Compound; Symmetry; Case; Method; Remark; Result
gaseous Cu(OAc)2; -; name: bis(acetato)copper; G0W0@ωB97X-D3(BJ)//ωB97X-D3(BJ); not checked against measurements; "binding energy of occupied level 1 (counted from the highest, with levels of like energy grouped) 10.0 eV; binding energy of occupied level 2 (counted from the highest, with levels of like energy grouped) 10.9 eV; binding energy of occupied level 3 (counted from the highest, with levels of like energy grouped) 11.2 eV; binding energy of occupied level 4 (counted from the highest, with levels of like energy grouped) 11.4 eV; binding energy of occupied level 5 (counted from the highest, with levels of like energy grouped) 11.6 eV; binding energy of occupied level 6 (counted from the highest, with levels of like energy grouped) 11.9 eV"
α-quartz silicon(IV) oxide; P3221; Al-Ge pair (Al_Si–Ge_Si), spin state with total moment 2 μB for defect charge +1 and 1 μB for defect charge 0, metastable form of the defect at charge +1; r2SCAN meta-GGA; "the pair isn't bound at some charges; one charge would lose its carrier to a band; depends on the cell's size; such energies were too low in their lab check"; "vertical emission energy if radiative (electron capture at charge +1) 6.42 eV; vertical photoionization energy (hole release from charge +1) 0.19 eV"